Calculated properties

Formula & Symmetry & System & Method & Remark & Result \\
\hline
rhombohedral ScBi2FeO6 & R3 & (0001)-plane biaxial strain: +1% & PBE+U & - & calculated band gap 2.11 eV \\
monoclinic ordered Na0.5Li0.5NiO2 & C2/m & (001)-plane biaxial strain: +1% & GGA-PBE & - & largest spin moment on one atom 0.726 μB; energy relative to the unstrained cell 1.341 meV/atom; mean in-plane stress, positive in tension 2.210 GPa \\
BaSrRu2O6 & P4/mmm & - & GGA-PBEsol & - & density of states within about 0.2 eV of the Fermi level 0.520 states/eV per atom; spin polarisation near the Fermi level 5.84 % \\
Mn2SeTe & P-6m2 & on the lattice of Mn2STe & GGA-PBEsol & - & magnetic moment 0.00 μB/atom \\
Ga4TeSe2S & - & sheet & GGA-PBEsol & doubtful & ionization potential 5.22 eV \\
rhombohedral ZnSiN2 & R3m & (10-10)-plane biaxial strain: +3% & GGA-PBEsol & - & energy relative to the unstrained cell 18.83 meV/atom; mean in-plane stress, positive in tension 9.601 GPa \\
IrCoNi2Si4 & Pm & - & SevenNet-0 (machine-learned potential) & - & volume 12.6 Å³/atom \\
rhombohedral ordered Sn0.125Si0.875 & R3 & - & GGA-PBE & without LO-TO splitting & highest zone-center phonon 459 cm-1 \\
TiSnSe4 & - & 2D slab, in-plane εxx = εyy = +4% & GGA-PBE & - & mean distance to the nearest neighbour 2.645 Å; height between the outermost atoms 3.025 Å; shortest distance from Sn to its first shell of neighbours 2.747 Å; longest distance from Sn to its first shell of neighbours 2.830 Å \\
YHf2Nb & Pmm2 & - & GGA-PBEsol & doubtful: it includes the strain energy of another functional's geometry & formation energy 0.23 eV/atom \\
monoclinic ordered Ga0.125Al0.875P & Pm & +1% axial strain in the [010] direction & r²SCAN & without LO-TO splitting & highest zone-center phonon 436 cm-1 \\
cubic K8SeO3 & Pm-3m & - & GGA-PBE & - & formation energy -0.98 eV/atom \\
monoclinic NbW3Se8 & Pm & - & GGA-PBEsol & - & calculated band gap 0.00 eV \\
spinel CoRh2O4 & - & (001)-plane biaxial strain: +2% & r²SCAN & - & magnetic moment 0.00 μB/atom \\
trigonal TiVMoN3 & P3m1 & - & r²SCAN & - & calculated band gap 0.00 eV \\
GeSSe & - & 2D slab, at the lattice parameters of SnSSe & HSE03 & - & electron affinity 5.80 eV \\
Ti4IrNi3 & P4/mmm & - & GGA-PBE & - & volume 14.0 Å³/atom \\
tetragonal ordered Ba0.5Sr0.5ZrO3 & P4/mmm & (001)-plane biaxial strain: +1.2% & PET-OMAD-S (machine-learned potential) & - & volume 14.6 Å³/atom \\
KSbCuO3 & Imm2 & - & GGA-PBE & - & formation energy -0.83 eV/atom \\
tetragonal CoNiAl2 & P4/mmm & - & LDA (VWN) & - & density of states within about 0.2 eV of the Fermi level 0.656 states/eV per atom; mean Fermi velocity 3.510 10⁵ m/s; spin polarisation near the Fermi level 4.65 %; largest spin moment on one atom 0.181 μB \\
ZnO & - & 2D slab, in-plane εxx = εyy = +3% & GGA-PBEsol & - & electron affinity 3.94 eV \\
trigonal ordered HgS0.5Se0.5 & P3m1 & - & GGA-PBE & - & lowest optical phonon at the zone centre (negative if imaginary) 21.56 cm⁻¹ \\
SrV2 & P4332 & - & GGA-PBE & not the ground state & formation energy 1.08 eV/atom \\
Ga2Al2NAs3 & Amm2 & - & GGA-PBEsol & - & formation energy -0.27 eV/atom \\